First-principles data

## YMg₂Al₂ [I4/mmm]
r2SCAN meta-GGA results
DOS(EF): 0.32 per eV per atom

## Y3Pt2 [P4/mbm]
r2SCAN meta-GGA results
imaginary part of the dielectric constant due to interband transitions at 3 eV: 8.9
imaginary part of the dielectric constant due to interband transitions at 5 eV: 7.5

## RbBiMnI₆ [P312]
r²SCAN+U+rVV10 shifted to the HSE06 gap results
static index of refraction (electronic only): 2.17
electronic part of the relative permittivity (εel): 4.70
refractive index at a wavelength of 589 nm: 2.32
long-wavelength birefringence: 0.073
refractive-index anisotropy at 589 nm: 0.105
Abbe coefficient: 10

## Sc₄GaAlN₂ [P6̄m2]
r2SCAN meta-GGA results
dip position in the reflection spectrum: 630 nm
R at the reflectance dip: 45 %